DFT results

Formula & Space group & System & Functional & Remark & Result \\
\hline
monoclinic Cs$_4$Cu$_4$TeSe$_3$ & #8 & - & PBEsol & - & mean electronic relative permittivity 4.680; long-wavelength refractive index (mean over directions) 2.163 \\
rhombohedral zinc aluminum gallium oxide Zn$_2$Al$_3$GaO$_8$ & #166 & - & r2SCAN+D4 & - & mean electronic relative permittivity 3.364; long-wavelength refractive index (mean over directions) 1.834; birefringence (extraordinary less ordinary index) 0.028 \\
triclinic LiGe$_2$H$_3$O$_5$ & #1 & - & r2SCAN+D3(BJ) & - & mean electronic relative permittivity 2.808; long-wavelength refractive index (mean over directions) 1.676 \\
rhombohedral barium scandium hafnium oxide BaSc$_2$HfO$_6$ & #146 & - & r2SCAN+D3(BJ) & - & mean electronic relative permittivity 4.282; long-wavelength refractive index (mean over directions) 2.069; birefringence (extraordinary less ordinary index) -0.064 \\
orthorhombic calcium tin selenide Ca$_2$SnSe$_3$ & #71 & - & PBEsol & doubtful & mean electronic relative permittivity 10.44; long-wavelength refractive index (mean over directions) 3.230 \\
monoclinic Sr$_5$AsP$_7$ & #8 & - & r2SCAN+D4 & - & mean electronic relative permittivity 7.997; long-wavelength refractive index (mean over directions) 2.828 \\
monoclinic sodium rubidium bismuth selenide NaRbBi$_2$Se$_4$ & #5 & - & PBEsol & doubtful & mean electronic relative permittivity 8.879; long-wavelength refractive index (mean over directions) 2.980 \\
rhombohedral Cs$_3$PS$_3$ & #160 & uniaxial strain ε = +0.75% along [1$\bar{1}$00] & r2SCAN+D3(BJ) & - & mean electronic relative permittivity 3.672; long-wavelength refractive index (mean over directions) 1.916 \\